Calculated properties

orthorhombic Ta5V in Cmmm, biaxial ε_∥ = +1.5%, (010) plane by HSE06 hybrid DFT → cell volume per atom 17.6 Å³/atom